DFT results

formula & space group & functional & result \\
\hline
ScMgInGa & Pmmm & r²SCAN & formation energy -0.44 eV atom⁻¹ \\
Ga$_{2}$Ir$_{3}$La & P6/mmm & r²SCAN & number of 4s electrons per gallium atom in filled states 1.1; occupied Ga 4s band centre relative to E$_{F}$ -7.49 eV; number of 4p electrons per gallium atom in filled states 2.2; occupied Ga 4p band centre relative to E$_{F}$ -3.95 eV \\
InAg$_{3}$Sc$_{4}$ & R$\bar{3}$m & r²SCAN & absorption cross section per unit volume of a small sphere in water from 400 to 700 nm 23 μm²/μm³; absorption cross section per unit volume of a small sphere in water from 700 to 1350 nm 11 μm²/μm³ \\
CrB$_{2}$O$_{4}$ & C2/c & r2SCAN+U shifted to the HSE06 gap & principal index of refraction at λ = 589 nm with vibration direction 41° from c 1.77; refractive index along the b axis at 589 nm 1.79; index of refraction at 25° to the a-axis for a wavelength of 589 nm 1.83 \\